DFT results

ωB97X-D3(BJ) gives the gas-phase conversion of W(CH3O)Br4 to W(CH3O)2Br3 via protonolysis by CH3OH with release of HBr a molar reaction entropy ΔrS at T = 298 K and p = 1 bar of -22.8 J/(mol K) and a zero-point energy correction to the reaction enthalpy of -9.1 kJ mol⁻¹.